Simulation summary

Compound & System & Functional & Cl 3p share of the extra electron's orbital in the fragmented anion [%] & C 2p share of the extra electron's orbital in the fragmented anion [%] & O 2p share of the extra electron's orbital in the fragmented anion [%] & Share of the extra electron's orbital in the fragmented anion that lies outside the free atoms' occupied shells [%] & Root-mean-square radius of the extra electron's orbital in the fragmented anion [Å] \\
\hline
gaseous HCOCl & name: formyl chloride & ωB97M-V//ωB97X-D3(BJ) & 44 & 30 & 17 & 4 & 2.2 \\